DFT results

## (101)-oriented alpha-cristobalite SiO2 with 4.9 Q3 Si-OH surface sites per nm², band of the Hf-O stretch of OH bonded to Hf (mixed with the motion of the slab's own bonds; the highest in wavenumber of 3 such; one mode per cell) at the reacting site before the step Hf-O-H* + TiCl4 → Hf-O-TiCl3* + HCl (earlier: HfCl4 binds at O-H and loses Cl as HCl, then H2O replaces the grafted group's Cl with OH, releasing HCl (three times)), supercell cross-section 1.6 nm²
r²SCAN+rVV10 results
remark: not checked against measurements; less sure, as it couples to atoms that were held
surface-normal component of the infrared intensity per cell: 77 km/mol